First-principles data

Task: estimate the LDA result for Zr2NiCuInSn (R3m).
Answer: formation energy -0.53 eV/atom